First-principles data

The band of the antisymmetric deformation of GeH3 bonded to Ge (2 modes per cell) at the reacting site before the step GeH3* → GeH* + H2(g) (at the two atoms of one dimer (Ge-GeH3 and Ge-H)) on otherwise hydrogen-saturated 2×1 silicon (001) surface (cell area 2.4 nm²) was studied in rev-vdW-DF2, where its intensity-weighted mean harmonic frequency equals 846 1/cm.

Interstitial H next to interstitial O in α-quartz SiO2 (P3221) (charge 0, C1 symmetry, local vibrational mode: the highest of 2, mainly a stretch of O-H) was studied in PBEsol at r²SCAN's lattice, where its harmonic frequency ω equals 3342 1/cm.